Crystal, Space group, System, Method, Result
Sn2GeN4, Imma, -, DFT-HSE06, theoretical energy band gap 1.7 eV
K2CdSnS4, C2, "(100) surface, 14.2 Å film", DFT-HSE06, IP 6.3 eV
copper, Fm-3m, "vanadium substitutional, 3.7% V", PBEsol+DMFT, highest long-lived on-site d-electron moment in the paramagnetic (PM) phase 2.909 μ_B; max. instantaneous d moment 3.220 μ_B
Mn2MgF6, R-3, -, DFT-HSE06, highest spin magnetic moment among all atomic sites 4.408 μ_B